DFT results

ScB5N6 in P-6m2 was studied in DFT (LDA), where its density of states within about 0.4 eV of the Fermi energy equals 0.123 states/eV per atom.